Computed values

HSE06 ΔSCF on r²SCAN+rVV10 geometries gives a Sb atom (bonded to 3 I) of gaseous antimony triiodide (SbI3) (free molecule) (remark: its lab check passed, but lacked some of these elements; its calibration, in a metal, may not carry over) a Sb 3d5/2 core ionization energy (vacuum-level reference, calibrated using one measured peak) of 536.68 eV. PBEsol ΔSCF on r²SCAN+rVV10 geometries gives a Sb atom (bonded to 3 Cl, and to Cu of the surface) of intact adsorbed SbCl3 on clean Cu(111) (areal coverage of 1.14 per square nanometer) (remark: its lab check passed, but had no case like this; its calibration, in a metal, may not carry over; at best metastable, as a reacted form is lower) a Sb 3d5/2 core-level binding energy relative to E_F (calibrated against one experimental peak) of 529.57 eV. HSE06 ΔSCF on r²SCAN+rVV10 geometries predicts that a Sb atom (in C6H19N3Sb; bonded to 3 N, and to O of the surface) of reacted Sb(NMe2)3 (turned into C6H19N3Sb (with H from the slab, on O)) on low-cristobalite SiO2 (101) facet terminated by single silanols at 4.9/nm² (areal coverage of 0.61 per square nanometer) (remark: its lab check passed, but had no case like this; its calibration, in a metal, may not carry over; other products may be lower; less sure, as electrons probably drifted into a level that the hole pulls down) has a Sb 3d5/2 binding energy (referenced to the vacuum level of the adsorbate-free surface, calibrated to one measured line) of 535.41 eV. PBEsol ΔSCF on r²SCAN+rVV10 geometries predicts that a Sb atom (bonded to 3 O) of gaseous triethoxoantimony (Sb(OEt)3) (isolated molecule) (remark: its lab check passed, but lacked some of these elements; its calibration, in a metal, may not carry over) has a Sb 3d5/2 core ionization energy (vacuum-level reference, calibrated using one measured peak) of 535.83 eV.